Calculated properties

Compound  Space group  Method  Enthalpy of formation [eV per atom]  measured
LaAlO3  Imma  HSE06  -3.44  LaAlO3 (perovskite, R-3c): formation enthalpy -1801.6 kJ/mol (298 K)